With GGA-PBEsol, we obtain for the In2Sn5(010) surface (space group Immm, no. 71) (11.2 Å thick) a workfunction of 4.06 eV. Calculations on CrAl8 (space group I4/mmm, no. 139) with LDA yield a magnetic moment of 0.24 μB per atom. Calculations on the neutral point defect Co_Ti (site 2 of 2) in Ti2Ir2Co2GaAl (space group P-4m2, no. 115) (32 atoms per supercell) with GGA-PBEsol yield an average outward displacement of the defect's nearest neighbors of -0.028 Å and a maximum host-atom displacement Δr_max of 0.036 Å. With r2SCAN+SOC, we obtain for the neutral point defect v_Mo in VMo2 (space group I4/mmm, no. 139) (supercell size: 27 atoms, chemical potential limit: Mo-rich) (remark: doubtful: it includes the strain energy of another functional's geometry) a ΔEf of 4.12 eV. Calculations on Hf2VS4Te2 (space group C2/m, no. 12) with r2SCAN+D3(BJ) yield a degree of spin polarisation around EF of 61.67 % and a largest local magnetic moment (spin contribution) of 1.571 μ_B. Calculations on a neutral Ge vacancy (next to 3 Pd) in La2PdCuGe2 (space group P-6m2) (24-atom cell, from the pure elements) with GGA-PBEsol (remark: doubtful: the cell's symmetry or starting geometry may have kept it from a lower structure) yield a ΔEf of 2.51 eV. Calculations on the point defect Ru_Li in lithium niobite (LiNbO2) (1 of 8 replaced) with r²SCAN yield a substitution energy E_sub of 7.37 eV. Calculations on the neutral point defect Sc_Si in Sc6Si2Te3Se (space group P-1, no. 2) (36-atom simulation cell, with respect to the elemental phases) with HSE (remark: doubtful: it includes the strain energy of another functional's geometry) yield a ΔEf of 4.09 eV. With rev-vdW-DF2, we obtain for the point defect Br_Te (site 1 of 2) in Hf4SnSe8Te2 (space group P3m1, no. 156) (1 of 6 replaced) a mean density of states in a window of roughly ±0.4 eV centred on EF of 0.186 states/eV per atom. With GGA-PBEsol, we obtain for the (110) surface of Mg4AgGa5 (space group P4/mmm) (8.5 Å film) a mean density of states in a window of roughly ±0.2 eV centred on EF of 0.420 states/eV per atom. With HSEsol, we obtain for the CsZnBr3(001) surface (space group C2/m, no. 12) (17.4 Å thick) an ionisation energy of 7.21 eV. Calculations on the Zr6GeBi2(10-10) surface (space group P-62m, no. 189) (13.2 Å thick) with GGA-PBEsol yield an E_surf of 1.42 J/m2. With r²SCAN, we obtain for Sc2SiO5 (space group I4_1/amd, no. 141) a lattice parameter a of 5.598 Å, a length of lattice vector c of 12.74 Å, a ρ of 3.293 g/cm3, a mean nearest-neighbour (NN) spacing of 1.818 Å and a mean Si–neighbor distance (4 nearest neighbors) of 1.638 Å. When Sc2SiO5 (C2/c) is measured, the density is 3.49 g/cm³. With AM05, we obtain for a neutral In-on-Al antisite in InGaAl2N4 (space group I-42m) (40-atom cell, from the pure elements) (remark: doubtful: it includes the strain energy of another functional's geometry) a ΔEf of 3.07 eV. With r²SCAN, we obtain for the point defect Pd_Te in TeO3 (space group R-3c, no. 167) (1 of 8 replaced) a lattice parameter a of 4.917 Å, a length of lattice vector c of 13.09 Å, an average of the 6 shortest interatomic distances from the doping site of 1.961 Å and a ΔV_atom/V_atom of -0.573 %. With HSEsol, we obtain for the neutral point defect Hf_i in Hf2Mo2C3 (space group P-1, no. 2) (35 atoms per supercell) a mean density of states in a window of roughly ±0.4 eV centred on EF of 0.305 states/eV per atom.